First-principles data

## monoclinic Ti₂RuO₇ (P2₁/c)
r2SCAN+rVV10 results
remark: the magnetic order is undecided
largest atomic magnetic moment: 0.20 μ_B
net magnetization: 0.00 T
modulus of the electron spin polarization P(E_F): 0.00 %
lowest energy among non-FM spin configurations, referenced to FM: 0.0 meV per magnetic atom